Computed values

Calculations on the O–Zr complex (O_i–Zr_Hf) in polar orthorhombic hafnium dioxide (Pca2_1, orthorhombic) (defect charge 0, O site with CN = 3, C1 point symmetry) with r²SCAN yield a bond length O-O (at the defect) of 1.450 Å and a net spin moment of 0 μB.
With r²SCAN+rVV10, we obtain for an O atom (bonded to O and Si of the surface) of adsorbed atomic O on α-quartz SiO2(10-10) with 7.6 vicinal silanols per nm² (coverage 0.76 per nm²) (remark: at best metastable, as a reacted form is lower; a bond of the surface opens) a bond length O-O (to the surface) of 1.49 Å, a bond length O-Si (to the surface) of 1.66 Å and a height above the adsorbate-free surface's top heavy atom of -1.2 Å.
Calculations on the O–Zr complex (O_i–Zr_La) in A-lanthanum(III) oxide (defect charge +1, O site with CN = 6, C1 point symmetry) with r²SCAN yield a bond length O-O (at the defect) of 1.460 Å and a net spin moment of 0 μB.
Calculations on the O–Ge complex (O_i–Ge_Zr) in monoclinic zirconium oxide (charge state +1, C1 symmetry) with r²SCAN yield a bond length O-O (at the defect) of 1.340 Å and a net spin moment of 1 μB.